Calculated properties

Crystal & Space group & System & Theory & Remark & Result \\
\hline
the reaction AlH(CH3)2* → AlH(CH3)* + CH3* on Al/Ni-terminated NiAl(110) precovered with 8.5 CO per nm² & - & 0.94 nm² cell & harmonic transition-state theory on r2SCAN+rVV10//rev-vdW-DF2 & the same calculation in rev-vdW-DF2 missed its lab check on clean surfaces' barriers; the layer rearranges into a higher form than its reference, and a lower one may exist & 300 °C reverse rate constant per site at unit coverages, log10(k/s⁻¹) 11.0 \\
gaseous AlMe2(CH2tBu) & - & name: dimethyl(neopentyl)aluminium & B2GP-PLYP-D3(BJ)//ωB97X-D3(BJ) & - & vertical ionization energy 9.07 eV; adiabatic ionization energy 8.16 eV \\
diamond cubic Si & Fd-3m & Ge on Si's site next to Zn on Si's site, charge 0, spin 1, about Cs symmetry, nucleus: Si with 4 Si at 2.36 to 2.37 Å, 7.73 Å from the atom with the most spin, mean of 2 alike & PBEsol on HSE06 geometries & the ground state is unsure & Voronoi atomic spin population ρ 0.029 electrons \\
bare (111)-oriented iridium surface & - & Cl atom (bonded to 3 Ir of the surface) of the adsorbed product of the step AlCl3 → AlCl2* + Cl*, coverage 0.98 × 10¹⁴ cm⁻² & r2SCAN ΔSCF on r2SCAN+rVV10 geometries & not checked against measurements; the product may have lower forms & BE(Cl 2p3/2) + Φ(adsorbate-free surface) − BE(Cl 2p3/2, Cl bonded to Al in AlCl3 gas) -2.13 eV; initial-state part of BE(Cl 2p3/2) + Φ(adsorbate-free surface) − BE(2p3/2 of Al-bonded Cl in AlCl3 gas) 1.72 eV; final-state component ΔE_final of the Cl 2p3/2 shift from Cl bonded to Al in AlCl3 gas, after addition of the work function of the surface without adsorbate -3.85 eV \\
a-HfO2 slab with 6.7 surface OH per nm² & - & (cyclopentadienyl)tris(dimethylamido)hafnium adsorbed on a full inhibitor layer of hexanethiol (bound by HexSH + OH* → C6H13S* + H2O; 4.2 per nm²), less one molecule per cell,, 1.19 nm² surface unit cell & HSE06-D3(BJ)//r2SCAN+rVV10 & not checked against measurements; one patch of a glass that a learned potential made; the reference layer relaxed to a lower form & non-dissociative adsorption energy (negative if bound) -0.94 eV \\
gas-phase reaction NHI2 → NI2 + H & - & - & r2SCAN-D4//PBE0-D3(BJ) & not checked against measurements & bond dissociation enthalpy (BDE) at 298 K 329.6 kJ mol⁻¹ \\
gas-phase reaction In(allyl)Me2 → InMe2 + allyl & - & - & a collision-limit estimate on CCSD(T)//PBE0-D3(BJ) & not checked against measurements; the program warned about an electronic state & log10 k∞ (s⁻¹), upper bound, 200 °C -4.7; log10 k∞ (s⁻¹), upper bound, 300 °C -0.6; log10 k∞ (s⁻¹), upper bound, 400 °C 2.2 \\
[In(C2H7O7P2)(H2O)4]2+ = [In(C2H6O7P2)(H2O)4]+ + H+ (aqueous) & - & ligand, in any protonation state: 1-hydroxyethane-1,1-diphosphonate & LC-ωPBE-D3(BJ)/SMD//B3LYP-D4 with no outer waters and a literature proton hydration energy & the same calculation in ωB97M-V/SMD missed its lab check; the method's mean absolute error on like measurements is 4.1 log units & acid dissociation exponent at 25 °C -3.0 \\
bare W(110) & - & reaction HfCp(NMe2)3 → C11H22HfN3* + H* (by C-H scission; HfCp(NMe2)3 = (cyclopentadienyl)tris(dimethylamido)hafnium) at a full inhibitor layer of aniline (bound by aniline → C6H6N* + ½ H2; 2.0 per nm²), 1.48 nm² cell, gas at 10 Pa & transition-state theory on rev-vdW-DF2//r2SCAN+rVV10 & not checked against measurements; with estimated vibrations & log10 of the backward rate constant (s⁻¹) at 250 °C 6.4; log10 of the reaction probability per impingement at T = 250 °C -7.5 \\
methylated amorphous SiO2 (a model of SiOCH), with 2.8 Si-CH3 and 1.4 OH per nm² & - & reaction Ru(tmm)(CO)3 → Ru(tmm)(CO)2* + CO (Ru(tmm)(CO)3 = tricarbonyl(trimethylenemethane)ruthenium) at a full inhibitor layer of bis(dimethylamino)dimethylsilane (bound by SiMe2(NMe2)2 + H* → SiC4H12N* + C2H7N; 0.7 per nm²), 1.45 nm² cell & r2SCAN+rVV10 & not checked against measurements; one patch of a glass that a learned potential made; the slab may have a lower form & ΔE, separated reactants → separated products 1.37 eV \\
polar Pca2₁ phase of HfO2 with 6.25 cat.% Sc and compensating vacancies on 1.56% of O sites & - & Hf30Sc2O63 SQS (one configuration), (001) film strained biaxially by -3%, collective polarization reversal, anions crossing the cation planes, Pbcm-mediated & DFT-LDA & the same calculation in r2SCAN+rVV10 missed its lab check; real films switch at far lower fields & Ec (intrinsic, max. path slope, forward) 22.1 MV/cm; Ec (intrinsic, max. path slope, backward) 23.1 MV/cm \\
O2 adsorbed on Ge(100)-(2×1), with one OH and one H on each dimer, and every OH on the same side of the row & - & coverage 0.78 per nm², intact & r2SCAN+rVV10 & at best metastable, as a reacted form is lower in r2SCAN+rVV10; a bond of the surface opens & adsorbate net charge from Bader analysis -1.29 e; vacuum energy level shift on adsorption 0.25 eV; absolute Hirshfeld spin moment of the adsorbate 0.00 Bohr magnetons \\